First-principles data

Task: estimate the PBE result for Au substituting for Cu in Cu2Al3 (R-3m) (25% Au).
Answer: lattice constant a 2.908 Å, mean distance from the doped site to its 12 nearest neighbours 2.831 Å and change in volume per atom 5.239 %